## CHCHCHCCHCO adsorbed on Ir(111)
rev-vdW-DF2 results
shortest C-Ir distance (adsorbate C, surface Ir): 2.02 Å
shortest O-Ir distance (adsorbate O, surface Ir): 2.17 Å
longest intra-adsorbate C-C bond length: 1.50 Å
intramolecular C–O bond length of the adsorbed species: 1.30 Å